First-principles data

| compound | system | functional | remark | deformation energy of the surface [eV] | deformation energy of the adsorbate [eV] | interaction energy of the deformed adsorbate and surface [eV] | nonlocal dispersion term of the adsorption energy [eV] |
|---|---|---|---|---|---|---|---|
| Hf(OiPr)4 adsorbed on α-cristobalite SiO2(101) with 2.4 OSiMe3 and 2.4 OH per nm² | intact molecule, surface coverage 0.61 nm^-2 | r²SCAN+rVV10 | one of several forms of this termination | 0.10 | 0.04 | -1.01 | -0.80 |